Calculated properties

Formula & Symmetry & Case & Method & Remark & Result \\
\hline
NiIrCu$_{12}$ & P$\bar{1}$, No. 2 & - & MACE-MPA-0 (machine-learned potential) & - & volume 12.2 A^3/atom \\
LiNbO3-type ZnPbO$_3$ & R3c, No. 161 & neutral Vac$_{Pb}$, 40-atom cell, from the pure elements & PBEsol+D3 & doubtful: it includes the strain energy of another functional's geometry & formation energy E$_f$ 8.55 eV \\